DFT results

When MgPaSbO6 in P-31c is calculated with r2SCAN, the ΔE_hull is 17 meV atom⁻¹, the atomization energy per atom is 5.87 eV per atom, the theoretical density is 7.04 g/cm^3 and the E_form (SOC) is -2.802 eV per atom.
We ran r2SCAN+U on MnPtSbO6 in C2/c and found that its zz component of the Mn electric-field-gradient tensor in its principal axis system is -3.97 ×10²¹ V/m², its electric field gradient asymmetry η at the manganese nucleus is 0.62, its abs(CQ) for Mn is 31.7 MHz, its highest-frequency Mn NQR line is 8.92 MHz, its zz component of the Sb electric-field-gradient tensor in its principal axis system is 7.66 ×10²¹ V/m² and its electric field gradient asymmetry η at the antimony nucleus is 0.46.
We ran HSE06 on CsRbCa2Sb2 in P4mm and found that its calculated electronic band gap is 2.24 eV.
We ran r2SCAN on FrAu in Cmcm and found that its average volume per atom is 41.5 Å^3/atom.
We ran r2SCAN on Mg2Pd4AuSb in R-3m and found that its ρ × λ (worst axis) is 17.4 ×10⁻¹⁶ Ω m².
When Ba4AuSe3 in Pm-3m is calculated with r2SCAN+rVV10, the 400–700 nm absorption cross section per volume of a sphere in water in the small-particle limit is 2.3 μm²/μm³ and the 700–1350 nm absorption cross section per volume of a sphere in water in the small-particle limit is 0.81 μm²/μm³.
When NaAuSiH6 in P1 is calculated with r2SCAN+rVV10 shifted to the HSE06 gap, the refractive index extrapolated to infinite wavelength is 1.81, the ε∞ is 3.28, the refractive index at 589 nm is 1.87, the Δn(λ → ∞) is 0.065, the birefringence (λ = 589 nm) is 0.089 and the νd is 19.
We ran r2SCAN on Fe4RhPd4 in I4/mmm and found that its magnetic moment per atom is 1.69 Bohr magnetons per atom.